DFT results

IrRh3 (Pmmm), (110) surface, 8.8 Å film by r2SCAN → avg. NN distance r_NN 2.652 Å, slab thickness between the outermost nuclei 6.551 Å, minimum distance between any two atoms 2.636 Å
ZrRhCuSi2 (I-4m2), (100) surface, 5.6 Å film by r2SCAN → avg. NN distance r_NN 2.425 Å, slab thickness between the outermost nuclei 4.157 Å, minimum distance between any two atoms 2.287 Å
BaMgAu2Zn, (100) surface slab, around 9 angstroms thick, outermost gold swapped out for silver by PBEsol → avg. NN distance r_NN 2.800 Å, vertical distance between the top and bottom atoms 6.556 Å, substituent–host NN distance in the slab 2.614 Å
CsTlTeSe2 (C2/m), (010) surface, 8.1 Å film by r2SCAN → avg. NN distance r_NN 2.967 Å, slab thickness between the outermost nuclei 5.562 Å, minimum distance between any two atoms 2.620 Å
Co4InO8 (F-43m), (001) surface, thickness t = 12.2 Å by r2SCAN → avg. NN distance r_NN 1.880 Å, slab thickness between the outermost nuclei 10.41 Å, minimum distance between any two atoms 1.809 Å
Co3CuAl2 (P4mm), (110) surface, 3.9 Å film by r2SCAN → avg. NN distance r_NN 2.382 Å, slab thickness between the outermost nuclei 2.893 Å, minimum distance between any two atoms 2.285 Å
Ba6CaMg, (100) film, about 10 Å thick ({110} on the underlying tetragonal axes), with Eu for the outermost Ca by PBEsol → avg. NN distance r_NN 3.842 Å, vertical distance between the top and bottom atoms 6.746 Å, substituent–host NN distance in the slab 3.853 Å
Ti2Ni2Sn (P42/mnm), (100) surface, thickness t = 10.1 Å by r2SCAN → avg. NN distance r_NN 2.483 Å, slab thickness between the outermost nuclei 8.874 Å, minimum distance between any two atoms 2.355 Å
Hf2VC3 (I4/mmm), (110) surface, thickness t = 9.0 Å by r2SCAN → avg. NN distance r_NN 2.125 Å, slab thickness between the outermost nuclei 6.852 Å, minimum distance between any two atoms 1.933 Å
Co2Ga2Ge (P-3m1), (10-10) surface, thickness t = 3.4 Å by r2SCAN → avg. NN distance r_NN 2.337 Å, slab thickness between the outermost nuclei 2.402 Å, minimum distance between any two atoms 2.310 Å
ZrTi2VN4 (R-3m), (11-20) surface, thickness t = 7.5 Å by r2SCAN → avg. NN distance r_NN 2.015 Å, slab thickness between the outermost nuclei 6.287 Å, minimum distance between any two atoms 1.898 Å
MgLaNO (Pca21), (100) surface, 8.5 Å film by HSE06 → avg. NN distance r_NN 2.082 Å, slab thickness between the outermost nuclei 7.030 Å, minimum distance between any two atoms 1.900 Å
YTe2 (P4/nmm), (100) surface, thickness t = 11.0 Å by r2SCAN → avg. NN distance r_NN 3.091 Å, slab thickness between the outermost nuclei 10.03 Å, minimum distance between any two atoms 3.027 Å
CaRhBi (Pnma), (100) surface, thickness t = 7.3 Å by r2SCAN → avg. NN distance r_NN 2.706 Å, slab thickness between the outermost nuclei 7.082 Å, minimum distance between any two atoms 2.625 Å
Ru5Rh (C2/m), (100) surface, thickness t = 14.1 Å by r2SCAN → avg. NN distance r_NN 2.588 Å, slab thickness between the outermost nuclei 13.47 Å, minimum distance between any two atoms 2.478 Å
LaAuSn (F-43m), (110) surface, thickness t = 4.9 Å by r2SCAN → avg. NN distance r_NN 2.855 Å, slab thickness between the outermost nuclei 2.386 Å, minimum distance between any two atoms 2.822 Å